At the RPBE//r2SCAN+rVV10 level, the reaction Hf* + 4 F* + 2 Zn(C2H5)2(g) → Hf vacancy + HfF2(C2H5)2(g) + 2 ZnF(C2H5)(g) at a top Hf atom (originally bonded to 6 F; already out on the surface, 6.3 Å from its lattice site) on fluorinated (-111)-oriented slab of monoclinic HfO₂ with 18.3 × 10¹⁴ fluorine atoms per cm² (after surface restructuring, in a cell of 1.31 nm²) (remark: r2SCAN+rVV10 missed its lab check on which materials etch; the surface has many rebuilt forms, and lower ones may exist; the surface is metastable, as it has a lower form) shows a ΔE_rxn per atom removed (overall reaction) of 3.17 eV.
At the r2SCAN+rVV10 level, the reaction Sc* + 3 F* + 2 PMe3(g) → Sc vacancy + ScF3(PMe3)2(g) at a top Sc atom (originally bonded to 6 F) on hexacoordinate site on the (100) face of ScF₃ (simulation cell with a 1.62 nm² cross-section parallel to the surface) (remark: not checked against measurements; includes a rearrangement of the surface; the vacancy's form may be peculiar to r2SCAN+rVV10) shows a ΔE_rxn per atom removed (overall reaction) of 2.34 eV.
According to r2SCAN+rVV10, the etch reaction ZrF4(s) + 4 CH3COOH(g) → Zr(CH3COO)4(g) + 4 HF(g) of bulk solid ZrF₄ [C2/c] has a ΔE_rxn per atom removed (overall reaction) of 2.97 eV.
According to ωB97M-V//r2SCAN+rVV10, the reaction Sr* + 2 F* + SiI4(g) → Sr vacancy + SrFI(g) + SiFI3(g) at a top Sr atom (originally bonded to 7 F) on SrF₂(111) facet (simulation cell with a 1.29 nm² cross-section parallel to the surface) (remark: r2SCAN+rVV10 missed its lab check on which materials etch) has a ΔE_rxn per atom removed (overall reaction) of 5.79 eV.
According to r2SCAN+rVV10, the etch reaction NiF2(s) + H2(g) → NiHF(g) + HF(g) of bulk solid NiF₂ [P42/mnm] (remark: a structure isn't fully relaxed) has a ΔE_rxn per atom removed (overall reaction) of 4.54 eV.
At the ωB97M-V//r2SCAN+rVV10 level, the reaction Al* + 3 F* + Htfac(g) → Al vacancy + AlF2(tfac)(g) + HF(g) (tfac = trifluoroacetylacetonate) at a top Al atom (originally bonded to 5 F) on 5-coordinate surface site on α-AlF₃(01-12) (simulation cell with a 1.92 nm² cross-section parallel to the surface) (remark: r2SCAN+rVV10 missed its lab check on which materials etch) shows a ΔE_rxn per atom removed (overall reaction) of 4.41 eV.
According to ωB97M-V//r2SCAN+rVV10, the reaction Zn* + 2 F* + NMe3(g) → Zn vacancy + ZnF2(NMe3)(g) at a top Zn atom (originally bonded to 5 F) on ZnF₂(110) facet (simulation cell with a 1.65 nm² cross-section parallel to the surface) (remark: not checked against measurements) has a ΔE_rxn per atom removed (overall reaction) of 2.76 eV.
According to rev-vdW-DF2//r2SCAN+rVV10, the etch reaction LaCl3(s) + 2 H2O(g) → LaCl(OH)2(g) + 2 HCl(g) of bulk solid LaCl₃ [P63/m] (remark: only r2SCAN+rVV10 has a lab check's verdict) has a ΔE_rxn per atom removed (overall reaction) of 4.23 eV.
According to r2SCAN+rVV10, the reaction Mn* + 2 Cl* + CH3CN(g) → Mn vacancy + MnCl2(CH3CN)(g) at a top Mn atom (originally bonded to 5 Cl) on MnCl2(10-14) (1.58 nm² cell) (remark: not checked against measurements) has a ΔE_rxn per atom removed (overall reaction) of 1.92 eV.